First-principles data

| crystal | functional | result |
|---|---|---|
| orthorhombic BaBr2 (100) on cubic In2O3 (110), coincidence cell 2 | r2SCAN+rVV10 with HSE06 band edges | valence-band edge of BaBr2 above that of In2O3 0.532 eV; conduction-band edge of BaBr2 above that of In2O3 3.12 eV |
| tetragonal BaO2 (001) on matlockite-type PbBrF (001) | r2SCAN+rVV10 with HSE06 band edges | valence-band edge of BaO2 above that of PbBrF 1.98 eV; conduction-band edge of BaO2 above that of PbBrF 2.58 eV |
| rhombohedral ZnGeO3 (0001) on cubic GeTe (111) | r2SCAN+rVV10 with HSE06 band edges | valence-band edge of ZnGeO3 above that of GeTe -3.63 eV; conduction-band edge of ZnGeO3 above that of GeTe 0.556 eV |
| cubic InP (110) on hexagonal Ba4Ta2O9 (10-10) | r2SCAN+rVV10 with HSE06 band edges | valence-band edge of InP above that of Ba4Ta2O9 1.08 eV; conduction-band edge of InP above that of Ba4Ta2O9 -3.13 eV |
| pyroxene-type BiGaO3 (001) on hexagonal ZnO (11-20) | r2SCAN+rVV10 with HSE06 band edges | valence-band edge of BiGaO3 above that of ZnO 0.342 eV; conduction-band edge of BiGaO3 above that of ZnO 0.761 eV |
| cubic LiBr (100) on kesterite-type Cu2ZnSnS4 (001), coincidence cell 2 | r2SCAN+rVV10 with HSE06 band edges | valence-band edge of LiBr above that of Cu2ZnSnS4 -2.39 eV; conduction-band edge of LiBr above that of Cu2ZnSnS4 2.41 eV |
| zircon-type CaCrO4 (110) on rhombohedral B6P (0001) | r2SCAN+rVV10 with HSE06 band edges | valence-band edge of CaCrO4 above that of B6P -1.73 eV; conduction-band edge of CaCrO4 above that of B6P -1.38 eV |
| cubic CaF2 (111) on rhombohedral NaLuS2 (0001) | r2SCAN+rVV10 with HSE06 band edges | valence-band edge of CaF2 above that of NaLuS2 -5.03 eV; conduction-band edge of CaF2 above that of NaLuS2 1.21 eV |